First-principles data

Calculations on HgAg2GeTe2Se2 (space group No. 5) with G0W0@r2SCAN, with spin-orbit coupling where it matters, averaged at 300 K, over all directions yield an average hole effective mass (G0W0) of 0.404 m_e.
With r²SCAN, we obtain for Gd2ScNbO7 (space group Imma) a magnetic moment per atom of 0.00 Bohr magnetons per atom.
Calculations on SrBa2O3 (space group No. 71) with DD-RSH-CAM with spin-orbit coupling yield a theoretical band gap of 4.82 eV.
Calculations on the (102) surface of BaSe3 (space group P-421m) with r2SCAN+rVV10 yield a surface formation energy of 0.54 J/m2.
Calculations on the (211) face of IrSr2 (space group No. 225) with r²SCAN yield a surface formation energy of 0.47 J/m2.
With Boltzmann equation in r2SCAN+rVV10, we obtain for Cu2AgSbS4 (space group No. 82) (temperature: 300) a mean fractional phonon linewidth ⟨Γ/ω⟩ at T = 300 K from vdW-corrected r²SCAN of 3.2 % and a wave-like tunneling fraction of the lattice thermal conductivity at 300 K from the Boltzmann transport equation with r2SCAN of 8.44 %.
Calculations on InZn3CuS5 (space group No. 20) with r²SCAN yield a ΔEf of -0.84 eV per atom.
With r2SCAN with independent particles and HSE06's gap, where absorption reaches 1 per μm, we obtain for ZnCd3Te4 (space group No. 121) an E(α = 1 μm⁻¹) of 1.87 eV.
With r²SCAN, we obtain for CdBa2As2 (space group No. 36) a ΔEf of -1.16 eV per atom.
With r²SCAN, we obtain for Pt7ScGe2 (space group No. 139) a theoretical band gap of 0.00 eV.
With r2SCAN, from the Fermi surface, we obtain for CaGa4 (space group I4/mmm) a mean plasma energy ħω_p of 4.99 eV.
With r2SCAN+rVV10, we obtain for Nb3TeI7 (space group No. 156) an average volume per atom of 32.2 A^3/atom.